YPt$_2$Ge (space group Pnma) / DFT (r2SCAN) / interband ε2 (3 eV): 13 / interband ε2 (5 eV): 8.6
HfMoCu (space group P4/nmm) / DFT (r2SCAN) / interband ε2 (0.5 eV): 26 / interband ε2 (0.75 eV): 20 / interband ε2 (1 eV): 23 / interband ε2 (1.25 eV): 25 / interband ε2 (1.5 eV): 24 / interband ε2 (2 eV): 25
Sc$_2$ZrCo (space group P4/mmm) / DFT (r2SCAN) / interband ε2 (0.5 eV): 67 / interband ε2 (0.75 eV): 43 / interband ε2 (1 eV): 28 / interband ε2 (1.25 eV): 26 / interband ε2 (1.5 eV): 23 / interband ε2 (2 eV): 21
Ti$_2$FeIn (space group P4/mmm) / DFT (r2SCAN) / interband ε2 (3 eV): 18 / interband ε2 (5 eV): 9.8
LaPd$_4$ZnAl$_2$ (space group R$\bar{3}$m) / DFT (r2SCAN) / interband ε2 (0.5 eV): 112 / interband ε2 (0.75 eV): 58 / interband ε2 (1 eV): 39 / interband ε2 (1.25 eV): 32 / interband ε2 (1.5 eV): 21 / interband ε2 (2 eV): 8.4
BaMgAuGa$_2$ (space group Imm2) / DFT (r2SCAN) / interband ε2 (3 eV): 11 / interband ε2 (5 eV): 5.7
YZn$_3$Ga$_2$ (space group C2/m) / DFT (r2SCAN) / interband ε2 (3 eV): 23 / interband ε2 (5 eV): 7.1
ordered Ba$_{0.5}$Ca$_{0.5}$Pd$_2$Sn (space group P$\bar{6}$m2) / DFT (r2SCAN) / interband ε2 (3 eV): 6.2 / interband ε2 (5 eV): 6.2
Y$_8$PtTe$_4$S$_3$ (space group R$\bar{3}$m) / r2SCAN+rVV10 / interband ε2 (0.5 eV): 35 / interband ε2 (0.75 eV): 28 / interband ε2 (1 eV): 18 / interband ε2 (1.25 eV): 14 / interband ε2 (1.5 eV): 11 / interband ε2 (2 eV): 7.7
La$_6$Sb$_3$P$_2$Se (space group C2/m) / r2SCAN+rVV10 / interband ε2 (0.5 eV): 0.39 / interband ε2 (0.75 eV): 0.25 / interband ε2 (1 eV): 1.1 / interband ε2 (1.25 eV): 4.1 / interband ε2 (1.5 eV): 8.1 / interband ε2 (2 eV): 7.5
La$_7$Ru$_2$Ga$_2$ (space group Imm2) / DFT (r2SCAN) / interband ε2 (3 eV): 14 / interband ε2 (5 eV): 6.0
Zr$_6$Rh$_5$Pt (space group Immm) / DFT (r2SCAN) / interband ε2 (0.5 eV): 135 / interband ε2 (0.75 eV): 54 / interband ε2 (1 eV): 31 / interband ε2 (1.25 eV): 22 / interband ε2 (1.5 eV): 17 / interband ε2 (2 eV): 9.9
Th4GeAsTe2 (space group P2/m) / r2SCAN+rVV10 / interband ε2 (0.5 eV): 50 / interband ε2 (0.75 eV): 24 / interband ε2 (1 eV): 28 / interband ε2 (1.25 eV): 13 / interband ε2 (1.5 eV): 7.1 / interband ε2 (2 eV): 4.1
Mg$_3$Pd$_2$ (space group R$\bar{3}$) / DFT (r2SCAN) / interband ε2 (3 eV): 6.2 / interband ε2 (5 eV): 3.4
Mg$_3$Ir (space group Pnma) / DFT (r2SCAN) / interband ε2 (3 eV): 11 / interband ε2 (5 eV): 4.0
Na$_3$PtSb$_2$ (space group Immm) / r2SCAN+rVV10 / interband ε2 (0.5 eV): 3.7 / interband ε2 (0.75 eV): 2.8 / interband ε2 (1 eV): 1.7 / interband ε2 (1.25 eV): 2.7 / interband ε2 (1.5 eV): 9.4 / interband ε2 (2 eV): 9.5